Calculated properties

Q: What does PBEsol+D3 give for AlInNSb (P-4m2)?
A: The calculated Eg is 0.00 eV.

Q: What does GW (G0W0@PBE) give for Ge4OS3 (Pm) (-2.4% uniaxial strain along [010])?
A: The calculated Eg is 1.25 eV.

Task: estimate the HSE06@PBE result for ferroelectric LiNbO3 (R3c).
Answer: calculated Eg 5.46 eV
Measurements on it find an optical gap of 3.78 eV (ferroelectric, direct, optical absorption).

Task: estimate the r2SCAN+rVV10 result for WSnTe4 (P2/m).
Answer: calculated Eg 0.00 eV